Calculated properties

crystal; theory; calculated band gap E_g [eV]; expt.
černýite (SnCdCu₂S₄); B1WC; 1.1; band gap = 1.37 eV